When a neutral Xe atom interacting with a neutral Pt atom in vacuum (b = 0 trajectory on the lowest electronic state found, as a function of relative translational energy) is calculated with scalar-relativistic CCSD(T) (remark: not checked against measurements; lacks spin-orbit coupling, which matters here), the apsis of the collision at 1 eV is 2.081 Å, the apsis of the collision at 3 eV is 1.962 Å, the apsis of the collision at 10 eV is 1.767 Å, the apsis of the collision at 30 eV is 1.545 Å and the apsis of the collision at 100 eV is 1.277 Å.
When a neutral C atom interacting with a neutral Ba atom in vacuum (b = 0 trajectory on the lowest electronic state found, as a function of relative translational energy) is calculated with scalar-relativistic MP2 (remark: not checked against measurements), the apsis of the collision at 1 eV is 1.627 Å, the apsis of the collision at 3 eV is 1.531 Å, the apsis of the collision at 10 eV is 1.357 Å, the apsis of the collision at 30 eV is 1.153 Å, the apsis of the collision at 100 eV is 0.902 Å and the apsis of the collision at 300 eV is 0.659 Å.
We ran scalar-relativistic r²SCAN on a neutral Ne atom interacting with a neutral Lu atom in vacuum (b = 0 trajectory on the lowest electronic state found, as a function of relative translational energy) (remark: not checked against measurements) and found that its apsis of the collision at 1 eV is 2.030 Å, its apsis of the collision at 3 eV is 1.741 Å, its apsis of the collision at 10 eV is 1.466 Å, its apsis of the collision at 30 eV is 1.215 Å, its apsis of the collision at 100 eV is 0.933 Å and its apsis of the collision at 300 eV is 0.710 Å.
We ran scalar-relativistic PBE0 on an isolated pair of neutral Tc and Lu atoms (lowest electronic state found, head-on collision, by centre-of-mass energy) (remark: not checked against measurements) and found that its apsis of the collision at 1 eV is 1.781 Å, its apsis of the collision at 3 eV is 1.702 Å, its apsis of the collision at 10 eV is 1.550 Å, its apsis of the collision at 30 eV is 1.367 Å, its apsis of the collision at 100 eV is 1.139 Å and its apsis of the collision at 300 eV is 0.926 Å.
We ran scalar-relativistic PBE0 on a neutral Cs atom interacting with a neutral Lu atom in vacuum (b = 0 trajectory on the lowest electronic state found, as a function of relative translational energy) (remark: not checked against measurements) and found that its apsis of the collision at 1000 eV is 0.744 Å and its apsis of the collision at 3000 eV is 0.550 Å.
We ran scalar-relativistic MP2 on a neutral Mn atom interacting with a neutral Co atom in vacuum (b = 0 trajectory on the lowest electronic state found, as a function of relative translational energy) (remark: not checked against measurements; less sure, as one determinant describes the pair poorly) and found that its apsis of the collision at 1 eV is 1.931 Å.
We ran scalar-relativistic LDA on a neutral Pd atom interacting with a neutral Au atom in vacuum (b = 0 trajectory on the lowest electronic state found, as a function of relative translational energy) (remark: not checked against measurements) and found that its apsis of the collision at 1 eV is 1.922 Å, its apsis of the collision at 3 eV is 1.846 Å, its apsis of the collision at 10 eV is 1.689 Å, its apsis of the collision at 30 eV is 1.487 Å, its apsis of the collision at 100 eV is 1.227 Å and its apsis of the collision at 300 eV is 0.982 Å.
We ran scalar-relativistic MP2 on an isolated pair of neutral Sb and Te atoms (lowest electronic state found, head-on collision, by centre-of-mass energy) (remark: not checked against measurements) and found that its apsis of the collision at 1 eV is 2.051 Å, its apsis of the collision at 3 eV is 1.967 Å, its apsis of the collision at 10 eV is 1.794 Å, its apsis of the collision at 30 eV is 1.561 Å, its apsis of the collision at 100 eV is 1.264 Å and its apsis of the collision at 300 eV is 1.007 Å.
We ran scalar-relativistic r²SCAN on a neutral As atom interacting with a neutral I atom in vacuum (b = 0 trajectory on the lowest electronic state found, as a function of relative translational energy) (remark: not checked against measurements) and found that its apsis of the collision at 1000 eV is 0.669 Å and its apsis of the collision at 3000 eV is 0.4719 Å.
We ran scalar-relativistic MP2 on a neutral Nb atom interacting with a neutral I atom in vacuum (b = 0 trajectory on the lowest electronic state found, as a function of relative translational energy) (remark: not checked against measurements) and found that its apsis of the collision at 1 eV is 2.015 Å, its apsis of the collision at 3 eV is 1.936 Å, its apsis of the collision at 10 eV is 1.767 Å, its apsis of the collision at 30 eV is 1.545 Å, its apsis of the collision at 100 eV is 1.247 Å and its apsis of the collision at 300 eV is 0.969 Å.
We ran scalar-relativistic CCSD(T) on a neutral H atom interacting with a neutral Hg atom in vacuum (b = 0 trajectory on the lowest electronic state found, as a function of relative translational energy) (remark: not checked against measurements) and found that its apsis of the collision at 1000 eV is 0.2277 Å and its apsis of the collision at 3000 eV is 0.1327 Å.
We ran scalar-relativistic CCSD(T) on a neutral Al atom interacting with a neutral Ti atom in vacuum (b = 0 trajectory on the lowest electronic state found, as a function of relative translational energy) (remark: not checked against measurements) and found that its apsis of the collision at 3000 eV is 0.2738 Å.
We ran scalar-relativistic MP2 on a neutral Al atom interacting with a neutral Cr atom in vacuum (b = 0 trajectory on the lowest electronic state found, as a function of relative translational energy) (remark: not checked against measurements) and found that its apsis of the collision at 1 eV is 1.950 Å, its apsis of the collision at 3 eV is 1.772 Å, its apsis of the collision at 300 eV is 0.656 Å, its apsis of the collision at 1000 eV is 0.4324 Å and its apsis of the collision at 3000 eV is 0.2831 Å.
We ran scalar-relativistic CCSD(T) on a neutral Ga atom interacting with a neutral Te atom in vacuum (b = 0 trajectory on the lowest electronic state found, as a function of relative translational energy) (remark: not checked against measurements) and found that its apsis of the collision at 1 eV is 1.867 Å, its apsis of the collision at 3 eV is 1.785 Å, its apsis of the collision at 10 eV is 1.614 Å, its apsis of the collision at 30 eV is 1.391 Å, its apsis of the collision at 100 eV is 1.120 Å and its apsis of the collision at 300 eV is 0.890 Å.
When an isolated pair of neutral Li and Mo atoms (lowest electronic state found, head-on collision, by centre-of-mass energy) is calculated with scalar-relativistic CCSD(T) (remark: not checked against measurements; less sure, as one determinant describes the pair poorly), the apsis of the collision at 1 eV is 1.822 Å and the apsis of the collision at 3 eV is 1.604 Å.
We ran scalar-relativistic MP2 on a neutral V atom interacting with a neutral Xe atom in vacuum (b = 0 trajectory on the lowest electronic state found, as a function of relative translational energy) (remark: not checked against measurements) and found that its apsis of the collision at 1 eV is 2.334 Å, its apsis of the collision at 3 eV is 2.078 Å, its apsis of the collision at 10 eV is 1.754 Å, its apsis of the collision at 30 eV is 1.464 Å, its apsis of the collision at 100 eV is 1.148 Å and its apsis of the collision at 300 eV is 0.876 Å.
We ran scalar-relativistic ωB97M-V on a neutral Ru atom interacting with a neutral Ag atom in vacuum (b = 0 trajectory on the lowest electronic state found, as a function of relative translational energy) (remark: not checked against measurements) and found that its apsis of the collision at 1 eV is 2.026 Å, its apsis of the collision at 3 eV is 1.908 Å, its apsis of the collision at 10 eV is 1.693 Å, its apsis of the collision at 30 eV is 1.443 Å, its apsis of the collision at 100 eV is 1.164 Å and its apsis of the collision at 300 eV is 0.924 Å.
When a neutral Mo atom interacting with a neutral Tl atom in vacuum (b = 0 trajectory on the lowest electronic state found, as a function of relative translational energy) is calculated with scalar-relativistic Hartree-Fock (remark: not checked against measurements), the apsis of the collision at 300 eV is 0.991 Å, the apsis of the collision at 1000 eV is 0.744 Å and the apsis of the collision at 3000 eV is 0.542 Å.
We ran scalar-relativistic LDA on a neutral Sn atom interacting with a neutral Cs atom in vacuum (b = 0 trajectory on the lowest electronic state found, as a function of relative translational energy) (remark: not checked against measurements) and found that its apsis of the collision at 1 eV is 2.385 Å, its apsis of the collision at 3 eV is 2.201 Å, its apsis of the collision at 10 eV is 1.920 Å, its apsis of the collision at 30 eV is 1.623 Å, its apsis of the collision at 100 eV is 1.286 Å and its apsis of the collision at 300 eV is 1.009 Å.
We ran scalar-relativistic r²SCAN on a neutral S atom interacting with a neutral As atom in vacuum (b = 0 trajectory on the lowest electronic state found, as a function of relative translational energy) (remark: not checked against measurements) and found that its apsis of the collision at 1000 eV is 0.508 Å and its apsis of the collision at 3000 eV is 0.3354 Å.
When a neutral Li atom interacting with a neutral Y atom in vacuum (b = 0 trajectory on the lowest electronic state found, as a function of relative translational energy) is calculated with scalar-relativistic ωB97M-V (remark: not checked against measurements), the apsis of the collision at 1 eV is 1.986 Å, the apsis of the collision at 3 eV is 1.645 Å, the apsis of the collision at 10 eV is 1.302 Å, the apsis of the collision at 30 eV is 1.023 Å, the apsis of the collision at 100 eV is 0.724 Å and the apsis of the collision at 300 eV is 0.501 Å.
When an isolated pair of neutral Y and Ba atoms (lowest electronic state found, head-on collision, by centre-of-mass energy) is calculated with scalar-relativistic MP2 (remark: not checked against measurements), the apsis of the collision at 3000 eV is 0.504 Å.
When a pair of neutral K atoms in vacuum (b = 0 trajectory on the lowest electronic state found, as a function of relative translational energy) is calculated with scalar-relativistic r²SCAN (remark: not checked against measurements), the apsis of the collision at 1000 eV is 0.4686 Å and the apsis of the collision at 3000 eV is 0.3037 Å.
When a neutral Si atom interacting with a neutral Kr atom in vacuum (b = 0 trajectory on the lowest electronic state found, as a function of relative translational energy) is calculated with scalar-relativistic LDA (remark: not checked against measurements), the apsis of the collision at 1000 eV is 0.506 Å and the apsis of the collision at 3000 eV is 0.3312 Å.